At the r2SCAN meta-GGA level, intermetallic PrHg6 (space group P4/mmm, No. 123) (remark: 4f moments left out) shows a net magnetic moment of 0.00 μB/atom.
At the DFT-LDA level, Er7In9O24 (erbium indium oxide) (space group R-3, No. 148) (remark: 4f moments left out) shows a net magnetic moment of 0.00 μB/atom.
According to HSE06 hybrid DFT, CuHg2AlSe4 (copper mercury aluminum selenide) (space group I-42m, No. 121) has a net magnetic moment of 0.00 μB/atom.
According to r2SCAN+rVV10, Be5PoTe4 (space group R3m, No. 160) has a net magnetic moment of 0.00 μB/atom.
According to r2SCAN+D4, SbSe (space group P-3m1, No. 164) has a net magnetic moment of 0.00 μB/atom.
According to rev-vdW-DF2, BNSO5F2 (space group P1, No. 1) has a net magnetic moment of 0.00 μB/atom.
At the r2SCAN meta-GGA level, intermetallic LiPtGa (space group P63/mmc, No. 194) shows a net magnetic moment of 0.00 μB/atom.
According to r2SCAN meta-GGA, ZnGaTiN3 (zinc gallium titanium nitride) (space group P21, No. 4) has a net magnetic moment of 0.00 μB/atom.